r2SCAN gives Cs3SrCa2F9 (#164) a hole effective mass in the ab plane of 9.2 m₀ and an effective hole mass along the crystallographic c axis of 10 m₀.